Crystal & Symmetry & System & Functional & Ionization potential [eV] \\
\hline
GaAlCl4 & P21/c & (001) surface, 14.1 Å film & HSE12 & 7.8 \\